HSE06 predicts that CuBe30BSe32 (P-42m) has a formation energy per atom of -0.89 eV atom⁻¹. r2SCAN gives RhIr3O8 (No. 65) a formation energy per atom of -0.97 eV atom⁻¹. r2SCAN gives Sr3Ca2ZrIr (No. 129) a formation energy per atom of -0.27 eV atom⁻¹. r2SCAN predicts that Sc3ZrRh4AsTe3 (P-43m) has a formation energy per atom of -1.15 eV atom⁻¹. r2SCAN predicts that Mo3CH2 (No. 71) has a formation energy per atom of -0.08 eV atom⁻¹. r2SCAN+U predicts that La4Gd4Cu4ZrTiO20 (P-1) has a formation energy per atom of -3.08 eV atom⁻¹. r2SCAN gives Lu3Au3Bi4 (No. 220) a formation energy per atom of -0.60 eV atom⁻¹. r2SCANh gives LiBaH3 (Pm-3m) a formation energy per atom of -0.64 eV atom⁻¹. PBEsol predicts that Ho3Fe6Cu2Sn4 (No. 186) has a formation energy per atom of -0.23 eV atom⁻¹. r2SCAN predicts that Ta6Fe7 (R-3m) has a formation energy per atom of -0.09 eV atom⁻¹. r2SCAN gives NiPdO3 (No. 148) a formation energy per atom of -0.80 eV atom⁻¹. r2SCAN gives CsNaBi (No. 139) a formation energy per atom of -0.48 eV atom⁻¹.